Computed values

Q: What does r2SCAN+rVV10 give for a single Mo adatom on Cu(111) with In in a quarter of its top layer (remark: this method missed its lab check on metal adatoms; functionals disagree on its spin; the added element's arrangement is assumed)?
A: The E_ads (vs. isolated atom, negative = bound) is -2.852 eV.